Calculated properties

Within r2SCAN meta-GGA, Ni₄Co₄Ti₃Sc (space group Cm, #8) (remark: doubtful) is found to have a formation energy of -0.29 eV/atom.
ordered Cd₀.₅Hg₀.₅S₀.₅Se₀.₅ (space group Cm, #8) was studied in DFT-LDA (remark: doubtful: it includes the strain energy of another functional's geometry), where its formation energy equals -0.43 eV/atom.
Sc2Pd (space group Fd-3m) was studied in DFT-LDA (remark: doubtful: it includes the strain energy of another functional's geometry), where its formation energy equals -0.67 eV/atom.
Within DFT (PBEsol), Pd₄ScCa₂Ge₃ (space group P4̄m2, #115) is found to have a formation energy of -0.79 eV/atom.
Within DFT (PBEsol), Sc5P4O (space group I4) is found to have a formation energy of -1.79 eV/atom.
GaCuSc (space group Pnma, #62) was studied in AM05 (remark: doubtful: it includes the strain energy of another functional's geometry), where its formation energy equals -0.53 eV/atom.
InFeSc₂ (space group P4/mmm, #123) was studied in DFT (PBEsol), where its formation energy equals -0.37 eV/atom.
Within MACE-MPA-0 (machine-learned potential), ZnIrTaMg (space group F4̄3m, #216) is found to have a formation energy of -0.28 eV/atom.
Pd₃RuGe₄ (space group Pm, #6) was studied in vdW-DF-cx, where its formation energy equals -0.37 eV/atom.
ZrLa₂SrO₆ (space group R3, #146) was studied in DFT-LDA (remark: doubtful: it includes the strain energy of another functional's geometry), where its formation energy equals -3.64 eV/atom.
Within GAM, SnY₂Te₄ (space group C2/m, #12) (remark: doubtful: it includes the strain energy of another functional's geometry) is found to have a formation energy of -0.71 eV/atom.
Within SevenNet-0 (machine-learned potential), GaAl₂Ni₃Gd₃ (space group Amm2, #38) is found to have a formation energy of -0.62 eV/atom.
Within PET-MAD-S 1.6 (machine-learned potential), PdLaP (space group P6₃/mmc, #194) is found to have a formation energy of -1.44 eV/atom.
Bi₂Ti (space group Fddd, #70) was studied in r²SCAN+SOC (remark: doubtful: it includes the strain energy of another functional's geometry), where its formation energy equals -0.12 eV/atom.
WRb₂ClI₅ (space group I4mm, #107) was studied in r2SCAN meta-GGA, where its formation energy equals -1.03 eV/atom.
Within PET-MAD-S 1.6 (machine-learned potential), RbLiCl2 (space group P4/nmm) is found to have a formation energy of -2.17 eV/atom.
Within AM05, Ni₂PdTi₂ (space group P4/mbm, #127) (remark: doubtful: it includes the strain energy of another functional's geometry) is found to have a formation energy of -0.51 eV/atom.
Cd2Si2PAs3 (space group C2) was studied in HSE06 hybrid DFT, where its formation energy equals -0.22 eV/atom.
Within r²SCAN+D3(BJ), AgCuHPS₄ (space group P1, #1) (remark: doubtful: it includes the strain energy of another functional's geometry) is found to have a formation energy of -0.31 eV/atom.
Rh2Al3 (space group P-3m1) was studied in r²SCAN+SOC (remark: doubtful: it includes the strain energy of another functional's geometry), where its formation energy equals -0.88 eV/atom.
Within MACE-MPA-0 (machine-learned potential), ordered RhCoHgAl₀.₇₅Ga₀.₂₅ (space group P4̄3m, #215) is found to have a formation energy of -0.07 eV/atom.
HfTa2Te6 (space group C2/m) was studied in r²SCAN+D3(BJ), where its formation energy equals -0.57 eV/atom.
Ni₃CoV₂ (space group C2, #5) was studied in DFT (PBEsol), where its formation energy equals -0.22 eV/atom.
Within MACE-MPA-0 (machine-learned potential), Sn4SO2Se3Te2 (space group Pm) (remark: doubtful: it includes the strain energy of another functional's geometry) is found to have a formation energy of -0.50 eV/atom.
InZn₃Mg₆Ca₄ (space group P1, #1) was studied in PET-MAD-S 1.6 (machine-learned potential), where its formation energy equals -0.23 eV/atom.
Within r2SCAN meta-GGA, IrPTe (space group P213) is found to have a formation energy of -0.58 eV/atom.
Within r2SCAN meta-GGA, LiH₃Si₂O₆ (space group Fdd2, #43) is found to have a formation energy of -2.19 eV/atom.
BiS2 (space group C2/m) was studied in rev-vdW-DF2, where its formation energy equals -0.42 eV/atom.
Within BLYP, Al₃Cu₃Ni₃NbTi₂ (space group Imm2, #44) (remark: doubtful: it includes the strain energy of another functional's geometry) is found to have a formation energy of -0.40 eV/atom.
Within r2SCAN meta-GGA, Cu₂Pb₃SrO₆ (space group C2, #5) is found to have a formation energy of -1.28 eV/atom.
Mo₃CrC₂N₂ (space group P3m1, #156) was studied in DFT (PBEsol), where its formation energy equals -0.38 eV/atom.
Within DFT (PBEsol), PdAu2Sn3 (space group R-3c) is found to have a formation energy of -0.33 eV/atom.